First-principles data

Calculations on Cu incorporated on the Mn sublattice (site 3 of 4) in Zr3TaMn8 (#8) (1 out of 24) with PBEsol yield a density of states within about 0.4 eV of the Fermi energy of 1.259 states/eV per atom, a spin polarization near the Fermi level of 13.35 %, a net spin magnetisation per cell of 13.03 μB and a maximum spin magnetic moment on a single atom of 1.206 μB.
Calculations on a neutral As-on-Hf antisite in YHfCoAs2 (P63mc) (30-atom cell) with r²SCAN yield an average outward breathing displacement of the defect's nearest neighbours of 0.013 Å and a maximum host-atom displacement of 0.111 Å.
With DD-RSH-CAM, we obtain for S incorporated on the O sublattice (site 1 of 2) in LuH2O2Cl (#62) (1 out of 16) a computed widest band gap in the vicinity of the Fermi level of 7.213 eV and a computed energy of the lowest unoccupied state relative to the highest occupied state of 7.213 eV.
In experiments on HfO2 (phase not stated), the refractive index is 1.95 (infrared). With HSE06+BSE, we obtain for rutile hafnium oxide a binding energy E_bind of the lowest momentum-direct exciton of 0.552 eV and a RI at 589 nm (incl. excitons) of 2.088.
With r²SCAN, we obtain for MgZnSi2P4 (#82) a bulk elastic modulus of 86 GPa.
Calculations on the (110) surface plane of CoPt2Ge4 (#12) (9.5 Å thin film) with LDA yield a computed VBM–CBM gap of 0.00 eV.
With PET-MAD-S 1.6 (machine-learned potential), we obtain for Ti3V (#63) an average volume per atom of 16.3 Å3/atom.
With r2SCAN+D3(BJ), we obtain for SnSiO4 (#65) a computed widest band gap in the vicinity of the Fermi level of 3.117 eV and a computed energy of the lowest unoccupied state relative to the highest occupied state of 3.117 eV.